## Si₀.₅Ge₀.₅(100)-(2×1) surface, each dimer atom capped by one H, etch step (*Si)GeF3 + HF(g) → *SiH + GeF4(g) (HF breaking the last Ge-Si back bond; once the site has reacted with 2 HF), bonded neighbors of one Ge in the initial state: F (1.72 Å), F (1.74 Å), F (1.74 Å), Si (2.39 Å), lateral cell area 1.22 nm²
RPBE//r²SCAN+rVV10 results
remark: r2SCAN+rVV10 missed its lab check on barriers; a lower path may exist; one random arrangement of the alloy
energy barrier from the adsorbed state: 2.06 eV
transition state energy with respect to the separated reactants: 1.97 eV
reverse reaction barrier with the products still adsorbed: 1.92 eV

## amorphous SiO₂ surface with a coverage of 4.1 OH/nm², etch step (*O)2SiF2 + PF3(g) → (*O)SiF3 + *OPF2 (PF3 breaking the Si-O back bond; once the site has reacted with 1 HF), reacting Si: initial d(Si-F) = 1.57, 1.58 Å, d(Si-O) = 1.60, 1.61 Å, 1.61 Å bond broken, 1.45 nm² supercell
HSE06-D3(BJ)//r²SCAN+rVV10 results
remark: r2SCAN+rVV10 missed its lab check on barriers; one patch of a glass that a learned potential made; one site of one small amorphous model; the surface is metastable, as it has a lower form
activation energy Ea with respect to the adsorbed reactant state: 2.20 eV
TS energy relative to isolated reactants: 1.62 eV
reverse barrier: 1.88 eV
overall Ea (max. rise from any state to a later state): 2.20 eV

## β-Si3N4(0001) with 6.0 NH2 and 6.0 NH per nm², reaction N-BCl2* + N2H4 → N-BCl(NHNH2)* + HCl (co-reactant's ligand exchange; following N-H* + BCl3 → N-BCl2* + HCl; the grafted B is bonded to one NH of the surface), 1.50 nm² cell
HSE06-D3(BJ)//r²SCAN+rVV10 results
remark: r2SCAN+rVV10 missed its lab check on barriers
energy barrier measured from the adsorbed state: 0.61 eV
ETS relative to separated reactants: -0.50 eV
reverse activation barrier measured from the adsorbed final state: 0.14 eV
overall activation energy, largest rise from any state to a later one, with desorption included: 0.83 eV

## OH-terminated amorphous Al₂O₃ (7.2 OH nm⁻²), reaction Zr(NMe2)4 → Zr(NMe2)3* + NMe2* (Zr(NMe2)4 = tetrakis(dimethylamido)zirconium), surface cell area 1.11 nm²
r²SCAN+rVV10 results
remark: this method missed its lab check on barriers; crowded by its periodic images; includes a surface proton's move; one patch of a glass that a learned potential made; other bonds change too; the saddle may be that of another motion; the slab has a lower form
reaction barrier from the adsorbed state: 1.11 eV

## clean (0001) surface of Ru, reaction TiCl3* → TiCl2* + Cl* (further dissociation; following TiCl4 → TiCl3* + Cl*; the grafted Ti is bonded to three Ru of the surface), 1.01 nm² supercell
rev-vdW-DF2//r²SCAN+rVV10 results
remark: not checked against measurements; a higher saddle may lie on the way; the saddle covers only a later part of the step
reaction barrier referenced to the starting point of the path: 0.12 eV
reverse barrier: 0.23 eV
energetic span of the reaction path (largest rise from any state to a later one): 0.12 eV

## Si(100)-(2×1), with one H on each dimer atom, etch step (*Si)2(*SiH)SiF + HF(g) + H2O(g) → (*Si)(*SiH)SiF2 + *SiH + H2O(g) (HF breaking the Si-Si back bond, with H2O as the proton's relay; biaxially strained by +2%), 1.23 nm² cell
rev-vdW-DF2//r²SCAN+rVV10 results
remark: r2SCAN+rVV10 missed its lab check on barriers; a higher saddle may lie on the way; the saddle covers only part of the step
activation energy Ea with respect to the adsorbed reactant state: 1.20 eV
TS energy relative to isolated reactants: 0.31 eV
E(TS) − E(adsorbed products): 1.47 eV

## OH-terminated amorphous HfO₂ (6.7 OH nm⁻²), reaction BuNH2 → C4H10N* + H* (by N-H scission; BuNH2 = butylamine), surface cell area 1.19 nm²
rev-vdW-DF2//r²SCAN+rVV10 results
remark: r2SCAN+rVV10 missed its lab check on barriers; a lower path may exist; one patch of a glass that a learned potential made
reaction barrier from the adsorbed state: 1.22 eV
ETS relative to the separated reactants: -0.08 eV

## AlN(0001) fully covered by NH₂ and NH₃ in a 3:1 ratio, one per top Al site, reaction N-H* + MoO2Cl2 → N-MoO2Cl* + HCl, surface cell area 1.00 nm²
r²SCAN+rVV10 results
remark: this method missed its lab check on barriers; a higher saddle may lie on the way; a lower path may exist; includes a surface proton's move; other bonds change too; the polar slab has an unscreened field; the saddle may be that of another motion
reaction barrier from the adsorbed state: 0.71 eV

## otherwise clean germanium (001)-(2×1) surface, reaction BH2* → BH* + H* (decomposition of an adsorbed fragment; the group's H moves to a surface Ge atom that is three or more bonds from its site, and its B atom bonds to a surface Ge atom that is two bonds from its site) at the two atoms of one dimer (Ge-BH2 and Ge-H), 2.56 nm² supercell
RPBE//r²SCAN+rVV10 results
remark: r2SCAN+rVV10 missed its lab check on barriers; a state with two lone dangling bonds may have a lower, spin-polarized form; the surface rearranged as it relaxed
activation barrier: 1.92 eV
reverse barrier: 1.30 eV

## amorphous CaMgSi2O6, reaction Si-O + H2O → Si-OH + H-O of one molecule with one Si-O bond, at one 1.7 Å bond picked for a low transition state, with the attacked Si bonded to 5 O, and the leaving O to 2 Si at an angle of 126° to the bond
PBE0-D3(BJ) on r²SCAN+rVV10 geometries results
remark: barely checked against measurements; a learned potential made the glass; other bonds change too; probably about 0.2 eV too low, to judge by coupled cluster on molecules; the search is unsure in glasses with a metal; includes the molecule's move from another atom, where it may react more easily
activation energy relative to the molecule's lowest-energy state next to the bond: 0.43 eV

## GaN(10-10) surface terminated by one NH₂ per top-layer Ga and one H per top-layer N, reaction NH2* + H2S → SH* + NH3 (surface group's replacement), 0.99 nm² supercell
ωB97M-V//r²SCAN+rVV10 results
remark: not checked against measurements; a higher saddle may lie on the way; the saddle covers only a later part of the step
reaction barrier referenced to the starting point of the path: 0.98 eV
ETS relative to separated reactants: 0.41 eV
reverse activation barrier measured from the adsorbed final state: 1.26 eV